| Formula | System | Functional | Remark | CQ(⁶⁹Ga) [MHz] | Site spin magnetisation (Voronoi-cell integration) [electrons] |
|---|---|---|---|---|---|
| GaN | pair made of a gallium-site vacancy and substitutional manganese on the gallium site, charge +2, spin 5/2, about Cs symmetry, nucleus: Ga with 4 N at 1.92 to 2.00 Å, 3.17 Å from the atom with the most spin, mean of 2 alike | PBEsol on HSE06 geometries | a state with opposed spins is lower; the ground state is unsure; not a gapped ground state in this method | 26.2 | 0.012 |